Computed values

| crystal | symmetry | case | functional | remark | result |
|---|---|---|---|---|---|
| Ag2AlCdTe4 | C2, no. 5 | - | r²SCAN+D4 | - | average volume per atom 31.5 Å3/atom |
| NiTi2 | Fd-3m, no. 227 | - | HSE03 | - | N(E) within ~0.4 eV of E_F 0.733 states/eV per atom |
| Sn2Te5 (100) | C2/m, no. 12 | 5.8 Å film | DFT (LDA) | - | electron affinity (EA) 3.73 eV |
| Ag2Mg3Sr2 | C2/m, no. 12 | - | r²SCAN+rVV10 | - | N(E) within ~0.4 eV of E_F 0.510 states/eV per atom |
| K3NiO2 (100) | P4_2/mnm, no. 136 | 6.0 Å film | DFT-HSE06 | doubtful: it includes the strain energy of another functional's geometry | surface energy σ 0.52 J/m² |
| Se4SnZr | - | substitutional Y on the Zr site in a sheet, 1 in 4 | DFT-r2SCAN | - | unit-cell parameter a 6.668 angstrom; b-axis length 7.714 angstrom; vertical distance between the top and bottom atoms 3.281 angstrom; mean dopant–neighbour distance over the 6 closest atoms 2.849 angstrom; relative change in area per atom 0.502 % |
| In3AlSb4 | Amm2 | neutral Sb vacancy (next to 2 Al and 2 In), 32-atom cell | DFT-HSE06 | doubtful: a hybrid seldom loses a moment, so this one has probably kept a false state from its start | net μ_spin per cell 0.000 Bohr magnetons; largest on-site spin moment 0.000 Bohr magnetons |
| Ag2Ba3Sn2 (010) | C2/m, no. 12 | 12.4 Å film | DFT-HSE06 | - | calculated band-gap energy 0.00 eV |
| Cd3STe5Zn3 | P1, no. 1 | - | DFT-r2SCAN | - | calculated max. energy gap near E_F 1.091 eV; calculated occupied-unoccupied gap 1.091 eV |
| Cu2NiSr (10-10) | R-3m, no. 166 | 7.1 Å film | SCAN+rVV10 | - | workfunction 3.63 eV |
| FeMn2Ni (100) | I-4m2, no. 119 | 5.2 Å film | DFT-r2SCAN | - | N(E) within ~0.2 eV of E_F 0.648 states/eV per atom; spin polarization ratio near the Fermi energy -49.27 %; largest on-site spin moment 4.174 Bohr magnetons |
| AlO2SY | P4mm, no. 99 | - | sX-LDA | - | calculated max. energy gap near E_F 4.127 eV; calculated occupied-unoccupied gap 4.127 eV |
| Ag2CuIn4 | C2/m | (110) surface, 4.1 Å film | DFT-HSE06 | - | workfunction 4.01 eV |
| LiP | P21/c | (010) surface, 4.9 Å film | PET-MAD-S 1.6 (machine-learned potential) | - | surface energy σ 0.62 J/m² |
| MnS4Sc2 | C2/m, no. 12 | substitutional Fe on the Mn site, 1 in 4 | DFT-r2SCAN | - | calculated max. energy gap near E_F 0.597 eV; calculated occupied-unoccupied gap 0.597 eV |
| Bi2Ge2Te5 | P1, no. 1 | substitutional Br on the Te site (site 10 of 10), 1 in 20 | vdW-DF3-opt2 | doubtful: it includes the strain energy of another functional's geometry | energy of substitution -0.73 eV |
| AlB8Mg2Ta | P6/mmm, no. 191 | - | revTPSS | - | N(E) within ~0.4 eV of E_F 0.155 states/eV per atom |
| LiMnSb | P4/nmm | - | SOGGA | - | largest on-site spin moment 3.900 Bohr magnetons |
| Ge4Ni3Pt | Pm, no. 6 | substitutional Cu on the Ni site (site 2 of 3), 8.33% Cu | DFT-HSE06 | - | N(E) within ~0.4 eV of E_F 0.243 states/eV per atom |
| LaAuCu2 | Cmcm | - | DFT-r2SCAN | - | unit-cell parameter a 4.516 angstrom; b-axis length 10.31 angstrom; c-axis lattice parameter 6.626 angstrom; mass density 9.972 g/cm3; average nearest-neighbor distance 2.668 angstrom; mean bond length at the Cu site for 5-fold coordination 2.644 angstrom |
| RuRh2 | I4/mmm | (001) surface, 22.7 Å film | HISS | - | calculated band-gap energy 0.00 eV |
| AuInSn | Cm, no. 8 | substitutional Pb on the In site (site 2 of 4), 1 in 12 | DFT-HSE06 | - | energy of substitution 0.46 eV |
| Fe4MnSc | F-43m, no. 216 | - | MACE-MPA-0 (machine-learned potential) | - | shear modulus (VRH average) 66.95 GPa; isotropic Young's modulus in the Voigt–Reuss–Hill (VRH) scheme 171.1 GPa; c11 202.4 GPa; c12 91.04 GPa; c44 75.74 GPa; Poisson's ratio ν_H in the Hill approximation 0.278 |
| Fe13Ir3 | P4/mmm | - | r²SCAN+rVV10 | - | E_f -0.13 eV atom⁻¹ |
| CuLaPdSn2 | P2_1/m, no. 11 | - | r²SCAN+SOC | - | N(E) within ~0.2 eV of E_F 0.423 states/eV per atom |
| O3Pb2 (001) | P2_1/c, no. 14 | 10.8 Å film | r²SCAN+rVV10 | - | electron affinity (EA) 4.51 eV |
| HfZr3Sb2P2 | P3m1 | (11-20) surface, 5.7 Å film | DFT-PBEsol | - | calculated band-gap energy 0.00 eV |
| CaGa2PdPt | I-4m2, no. 119 | neutral Ca monovacancy, 25-atom cell | SCAN | - | N(E) within ~0.4 eV of E_F 0.435 states/eV per atom |
| C2La6N | C2/m, no. 12 | - | DFT-HSE06 | - | N(E) within ~0.2 eV of E_F 0.703 states/eV per atom |
| ScZrIn | I4mm | - | DFT-r2SCAN | - | average volume per atom 22.9 Å3/atom |
| MoSi2-type Au2Al | I4/mmm | (101) surface, 12.4 Å film | DFT-PBEsol | - | N(E) within ~0.2 eV of E_F 0.258 states/eV per atom |
| FeLiO6Sn2 (001) | C2/c, no. 15 | 5.5 Å film | DFT-HSE06 | not the ground state | total magnetic moment per atom 0.50 Bohr magnetons per atom |